Compound	Space group	Case	Method	Electron work function [eV]
(11-20) Ti2TaMo3 surface	#156	9.1 Å film	HSEsol	4.80